| compound | case | theory | remark | activation barrier for moving 10 Å from the ground-state site [eV] |
|---|---|---|---|---|
| one Al atom incorporated in the a-SiC:H network with 42% H | charge +1, mean over cells | HSE06 on r²SCAN geometries | not checked against measurements; the glass is a bond-switching model; a lower path may be missing | 3.10 |
| amorphous silicon oxycarbide with 9% C and without H, containing one interstitial Mo atom | charge +1, mean over cells | DD-PBE0 on r²SCAN geometries | not checked against measurements; the glass is a bond-switching model; an electronic state is unsure; a lower path may be missing | 2.27 |
| amorphous SiO2 with one added Sn atom | charge +1, mean over cells | HSE06 on r²SCAN geometries | the same calculation in r2SCAN missed its lab check; a learned potential made the glass | 0.81 |
| amorphous HfSiO4 with one added Cu atom | charge +1, mean over cells | r²SCAN+rVV10 on r²SCAN geometries | not checked against measurements; a learned potential made the glass | 1.07 |
| amorphous Si2N2O with one added K atom | charge +1, mean over cells | r²SCAN+rVV10 on r²SCAN geometries | not checked against measurements; a learned potential made the glass; the guest binds to a flaw of the glass in some cells | 5.17 |
| single Ru interstitial in a-C:H with 36% H content | charge 0, mean over cells | r²SCAN+rVV10 on r²SCAN geometries | not checked against measurements; the glass is a bond-switching model; a saddle is unconfirmed | 3.60 |
| one extra Cd atom in 7% F fluorosilicate glass (SiOF) | charge 0, mean over cells | HSE06 on r²SCAN geometries | not checked against measurements; the glass is a bond-switching model | 1.56 |
| amorphous SnO2 with one added Al atom | charge +3, mean over cells | HSE06 on r²SCAN geometries | not checked against measurements; a learned potential made the glass; a lower path may be missing | 3.00 |
| amorphous TiO2 with one added La atom | charge +3, mean over cells | PBEsol on r²SCAN geometries | not checked against measurements; a learned potential made the glass; a lower path may be missing | 4.13 |
| amorphous Al2O3 with one added Na atom | charge +1, mean over cells | HSE06 on r²SCAN geometries | not checked against measurements; a learned potential made the glass; a lower path may be missing | 2.81 |
| amorphous HfO2 with one added Rh atom | charge +1, mean over cells | DD-PBE0 on r²SCAN geometries | not checked against measurements; a learned potential made the glass; an electronic state is unsure; a lower path may be missing | 3.35 |
| amorphous TiO2 with one added Li atom | charge +1, mean over cells | r²SCAN | not checked against measurements; a learned potential made the glass | 1.38 |
| an extra Mo atom in amorphous SiOₓ with x = 1.5 | charge +1, mean over cells | r²SCAN | not checked against measurements; the glass is a bond-switching model; an electronic state is unsure; a saddle is unconfirmed | 1.94 |
| interstitial In atom in a-SiO2 with an OH:Si ratio of 1:6 | charge +1, mean over cells | r²SCAN | not checked against measurements; the glass is a bond-switching model | 1.00 |
| interstitial Na in organosilicate glass (SiCOH) with CH2 making up a quarter of the inter-silicon bridges | charge +1, mean over cells | PBEsol on r²SCAN geometries | not checked against measurements; the glass is a bond-switching model | 0.69 |
| interstitial In in amorphous BN with sp²-hybridized bonding | charge +1, mean over cells | PBEsol on r²SCAN geometries | not checked against measurements; the glass is a bond-switching model | 3.36 |
| an extra K atom in amorphous SrTiO3 | charge +1, mean over cells | PBEsol on r²SCAN geometries | not checked against measurements; a learned potential made the glass; a lower path may be missing | 1.93 |
| Co_i in CDO (SiCOH), CH3/Si = 2/3 | charge 0, mean over cells | r²SCAN | not checked against measurements; the glass is a bond-switching model; charge or spin leaves the guest in some cells; an electronic state is unsure; a lower path may be missing; a saddle is unconfirmed | 1.99 |
| an extra Li atom in amorphous Al3O3N | charge +1, mean over cells | r²SCAN | not checked against measurements; a learned potential made the glass | 2.15 |
| amorphous InGaZnO4 with one added Ru atom | charge +4, mean over cells | HSE06 on r²SCAN geometries | not checked against measurements; a learned potential made the glass; an electronic state is unsure; a lower path may be missing | 4.93 |
| an extra Mo atom in hydrogenated amorphous silicon carbide (SiC:H) with 42% H | charge 0, mean over cells | HSE06 on r²SCAN geometries | not checked against measurements; the glass is a bond-switching model; a saddle is unconfirmed; a lower path may be missing | 3.99 |
| an extra Ir atom in amorphous Si3N4 | charge +1, mean over cells | PBEsol on r²SCAN geometries | not checked against measurements; a learned potential made the glass; the guest binds to a flaw of the glass in some cells; a lower path may be missing | 3.68 |
| an extra Li atom in organosilicate glass (SiCOH) with one methyl group to each Si | charge +1, mean over cells | PBEsol on r²SCAN geometries | not checked against measurements; the glass is a bond-switching model | 0.88 |
| amorphous Y2O3 with one added Cu atom | charge 0, mean over cells | HSE06 on r²SCAN geometries | not checked against measurements; a learned potential made the glass; charge or spin leaves the guest in some cells | 2.84 |